Within HSE, a Lu–Nb defect pair (Lu_Hf–Nb_Hf) in baddeleyite-type hafnium dioxide (charge +1, spin 1/2, about C1 symmetry, nucleus: Nb with 7 O at 1.89 to 2.25 Å, part of the defect, 3.7 Å from the atom with the most spin) is found to have a Voronoi spin population of the atom of -0.002 electrons and a d contribution to the site's PAW-sphere spin magnetisation of -0.002 electrons. Within DD-PBE0 on HSE06 geometries, a defect pair of Si-site As and Si-site vanadium in 4H-carborundum (4H polytype, charge 0, spin 1, on the hexagonal site of Si and the quasi-cubic site of Si, about Cs symmetry, nucleus: V with 4 C at 2.01 to 2.07 Å, part of the defect and with the most spin) is found to have a Voronoi spin population of the atom of 1.821 electrons.